| crystal | symmetry | case | method | result |
|---|---|---|---|---|
| Sn₅Ge₃ | P4̄3m | -1.2% equibiaxial strain in (001) | MACE-MPA-0 (machine-learned potential) | volume per atom 30.2 A^3/atom |
| In₂Al₂PSb₃ | Pmm2 | - | AM05 | computed energy band gap 0.49 eV |